Computed values

theta-Al2O3, Va(Al)–Va(O) center, charge +1, spin 1, on the Al site with 4 O at a mean 1.77 Å and the O site with 3 Al at a mean 1.83 Å, about C1 symmetry, nucleus: Al with 6 O at 1.82 to 1.95 Å, part of the defect, 3.57 Å from the atom with the most spin by HSE06 (remark: the isotropic part lacks core polarization) => isotropic hyperfine parameter a for ²⁷Al -12.5 MHz, ²⁷Al anisotropic hyperfine constant b (A∥ = a + 2b) 0.37 MHz
Al impurity replacing Hf at the 180° DW on (100) in the polar o-phase (Pca2_1) of HfO2, with the tetragonal pattern kept and the polar layers in register, charge -1, defect at (0.5, 0, 0.5) of the non-polar parent's cell, one defect per 51 Å² of wall by LDA on r2SCAN+rVV10 geometries (remark: not checked against measurements; the wall slides freely from some places; the fixed cell favours places midway through a step; the wall is held partway through a step, so it depends on the defects' spacing; uncorrected for its images' field, which can attract the wall) => defect–wall interaction energy, with attraction counted as positive 0.488 eV
pristine NiSi(010) in the Pnma setting, where b is the smallest lattice parameter, reaction Ru(tmm)(CO)3 → Ru(tmm)(CO)2* + CO* (with further changes of bonds; Ru(tmm)(CO)3 = tricarbonyl(trimethylenemethane)ruthenium), 1.13 nm² cell, gas at 10 Pa by transition-state theory on r2SCAN+rVV10 (remark: this method missed its lab check on sticking probabilities; a lower, reacted state exists; the adsorbed molecule has a nearly broken bond; the slab has a lower form) => Arrhenius activation energy of the reaction from the adsorbed state at 250 °C 0.49 eV, log10 of the first-order pre-exponential factor for reaction of the adsorbed species in s⁻¹ at 250 °C 12.9, decadic logarithm of the rate coefficient in s⁻¹ for reaction out of the adsorbed state at 250 °C 8.1, log10 of the forward rate per site in s⁻¹ at 250 °C, ignoring the reverse reaction 4.2
amorphous InGaZnO4 surface with OH at an areal density of 6.9 nm⁻², surface Zn atom (bonded to 3 O, and to Cl of the adsorbate; 3.3 Å below the adsorbate-free surface's top heavy atom) beside reacted GaCl3 (split into Cl2Ga (on O) and Cl (on Zn)), coverage 0.86 per nm² by PBEsol ΔSCF on r2SCAN+rVV10 geometries (remark: its lab check passed, but had no case like this; one small patch, and a learned potential made the glass; the surface is metastable, as it has a lower form; other products may be lower) => EB(Zn 2p3/2) − EB(substrate Zn 2p3/2) 0.24 eV
the gas-phase dissociative ionization e⁻ + tBu-dad → (CH3)3CNCHCHNC(CH2)(CH3)2 + H⁺ + 2 e⁻, parent molecule: 1,4-di-tert-butyl-1,4-diazabutadiene by B2GP-PLYP-D3(BJ)//ωB97X-D3(BJ) (remark: this method's mean absolute error is over its lab check's limit) => 0 K thermochemical threshold energy 17.83 eV
lone Mo adatom on the Pt-alloyed Cu(111) surface, with Pt in 25% of top-layer sites by transition-state theory on RPBE with r2SCAN+rVV10's prefactor (remark: not checked against measurements; the added element's arrangement is assumed) => rate constant k_hop(25 °C) per path, easiest direction 7.1e+07 s⁻¹, rate constant k_hop(100 °C) per path, easiest direction 5.4e+08 s⁻¹, rate constant k_hop(250 °C) per path, easiest direction 5.4e+09 s⁻¹, rate constant k_hop(400 °C) per path, easiest direction 1.9e+10 s⁻¹
amorphous In-Ga-Zn-O (In:Ga:Zn = 2:1:1), In atom (bonded to 5 O; 3.53 Å from the defect) at an O vacancy (charge +2; the missing O was bonded to 2 In and 1 Zn; nearest metals In at 2.2 Å, Zn at 2.4 Å, In at 2.4 Å, In at 3.1 Å and Zn at 3.2 Å) by HSE06 on r2SCAN geometries (remark: such values missed their lab check, which had only other elements; a learned potential made the glass; the sign means little, as η is near 1) => nuclear quadrupole interaction constant C_Q(¹¹⁵In) -328 MHz
isolated neutral La–Au diatomic system, lowest electronic state found, head-on collision, by centre-of-mass energy by scalar-relativistic Hartree-Fock (remark: not checked against measurements) => minimum interatomic separation R_min in a collision at 1 eV 2.232 Å, minimum interatomic separation R_min in a collision at 3 eV 2.088 Å, minimum interatomic separation R_min in a collision at 10 eV 1.827 Å, minimum interatomic separation R_min in a collision at 30 eV 1.563 Å, minimum interatomic separation R_min in a collision at 100 eV 1.279 Å, minimum interatomic separation R_min in a collision at 300 eV 1.035 Å
gaseous WF5(SMe)⁺, doublet, cation of: pentafluoro(methanethiolato)tungsten by ωB97X-D3(BJ) => θ_max(F–W–S) 180 °
gas-phase reaction Co(CO)2(NO)(N2) → Co(CO)2(NO) + N2 by a collision-limit estimate on PBE0-D3(BJ) (remark: not checked against measurements; the functionals disagree widely) => log10 of the upper limit to the high-pressure-limit rate constant (s⁻¹) at 200 °C 11.1, log10 of the upper limit to the high-pressure-limit rate constant (s⁻¹) at 300 °C 12.2, log10 of the upper limit to the high-pressure-limit rate constant (s⁻¹) at 400 °C 13.0
perovskite-phase SrTiO3 with 1 yttrium and 1 niobium co-substituted for titanium in every 4 formula units, lowest arrangement found, stress-free, space group P1 by HSE06 on r2SCAN+rVV10 geometries (remark: not checked against measurements) => calculated energy gap 4.27 eV
a bilayer of α-In2Se3 (fourfold side up) on α-In2Se3 (fourfold side down) sliding from AbBcA BaCcB to AbBcA CbAaC stacking, under a vertical pressure of 0.5 GPa, sites lettered from the bottom, anions in capitals by LDA (remark: not checked against measurements) => 2D elastic stiffness constant C11 of the monolayer 71.7 N/m, 2D elastic stiffness constant C12 of the monolayer 30.3 N/m